Calculated properties

Formula  Space group  Functional  Magnetization M [μ_B/atom]
MnCo4Ni5  Cmmm  r2SCAN meta-GGA  1.46